First-principles data

tetragonal hafnium titanate [I-4m2, #119], +0.5% isotropic strain within the (110) plane by LDA => volume 12.4 Å^3/atom